Calculated properties

1. GaLiSr [I4/mmm]: r2SCAN meta-GGA hyperbolic spectral bandwidth Δ(ħω) 0.54 eV, interband ε2 averaged over 800–2500 nm 13
2. Ba2Ge4Pt3Rh [P-4m2]: r2SCAN meta-GGA hyperbolic spectral bandwidth Δ(ħω) 0.00 eV, interband ε2 averaged over 800–2500 nm 33
3. Ag2Au2Mg2ScZr [P-4m2]: r2SCAN meta-GGA hyperbolic spectral bandwidth Δ(ħω) 0.00 eV, interband ε2 averaged over 800–2500 nm 33
4. B6MoZr2 [P6/mmm]: r2SCAN meta-GGA hyperbolic spectral bandwidth Δ(ħω) 0.00 eV, interband ε2 averaged over 800–2500 nm 28
5. Ba2PdPt3Zn4 [P-4m2]: r2SCAN meta-GGA hyperbolic spectral bandwidth Δ(ħω) 0.00 eV, interband ε2 averaged over 800–2500 nm 35
6. GeNi2PSr [I4mm]: r2SCAN meta-GGA hyperbolic spectral bandwidth Δ(ħω) 0.00 eV, interband ε2 averaged over 800–2500 nm 19
7. Co3Ni [Cmmm]: r2SCAN meta-GGA hyperbolic spectral bandwidth Δ(ħω) 0.00 eV, interband ε2 averaged over 800–2500 nm 37
8. In4Sb3Se [I-42m]: r2SCAN+rVV10 hyperbolic spectral bandwidth Δ(ħω) 0.00 eV, interband ε2 averaged over 800–2500 nm 4.4